formula; space group; system; measured; functional; ΔEf [eV per atom]
TbScSe2; P-3m1; -; -; r2SCAN meta-GGA; -1.89
ZrBeSi; Pnma; -; -; r2SCAN meta-GGA; -0.68
YRe2AlC; Cmcm; -; -; r2SCAN meta-GGA; -0.36
NaInCl2; R-3m; -; -; r2SCAN+rVV10; -1.52
In3Ir4Sb3Te6; R3; -; -; r2SCAN meta-GGA; -0.33
KAl2GeAs; P-3m1; -; -; r2SCAN+rVV10; -0.43
BaCaMgWN4; I-4; -; -; r2SCAN meta-GGA; -1.12
FeBe4Si; F-43m; -; -; r2SCAN meta-GGA; -0.16
CsDySb2Se5; Pnma; -; -; r2SCAN+rVV10; -1.08
LiMgNbO4; Imma; -; -; r2SCANh; -2.80
KSmO2; P63/mmc; -; -; r2SCAN+rVV10; -2.96
Bi4AsO4Te; Cmmm; -; -; r2SCAN meta-GGA; -0.79
Ti2InP; P63/mmc; -; -; r2SCAN meta-GGA; -0.81
HfRuP; P-62m; -; -; DFT (PBEsol); -1.14
Au3Cr7O12; P63/mcm; -; -; HSE06 hybrid DFT; -1.83
CsI; Fm-3m; -; CsI (CsCl type, Pm-3m): formation enthalpy = -347 kJ/mol, or -1.8 eV/atom; r2SCAN meta-GGA; -1.77
Mn6Al9Si; P4/mmm; -; -; r2SCAN meta-GGA; -0.24
ZrCoB4; Cmmm; -; -; r2SCAN meta-GGA; -0.64
GdMoO4; C2/c; -; -; r2SCAN+U; -2.86
HgTe2; Pa-3; nonmagnetic calculation; -; r2SCAN+rVV10; -0.01
ThPtSi3; I4mm; -; -; r2SCAN meta-GGA; -0.78
LiScS2; R-3m; -; -; r2SCAN meta-GGA; -2.02
CuSbSe; Pmn21; -; -; r2SCAN meta-GGA; -0.10
La3InO6; Cmc21; -; -; HSE06 hybrid DFT; -3.04
K8SnSb4; Fd-3m; -; -; r2SCAN meta-GGA; -0.60
KBaGeNbO6; F-43m; -; -; r2SCAN meta-GGA; -2.57
ordered Na0.5Li0.5Ca2SbO; P2/m; -; -; r2SCAN+rVV10; -1.90
SrPb2Sn2; Cmcm; -; -; r2SCAN meta-GGA; -0.34
GeSbSe; C2/m; -; -; rev-vdW-DF2; -0.06
ThHf3Zr4TeS23; Pm; -; -; r2SCAN+rVV10; -1.41
ordered Hf0.5Zr0.5Cl4; C2; -; -; r2SCAN+rVV10; -2.14
TiWSi4; P4/mmm; -; -; DFT (PBEsol); -0.49